Computed values

crystal & symmetry & case & functional & remark & substitution energy E_sub [eV] \\
\hline
triclinic Ga₂InAs₃ & P1 & Sn(In), sublattice concentration 1/6 & LAK & doubtful: it includes the strain energy of another functional's geometry & 1.22 \\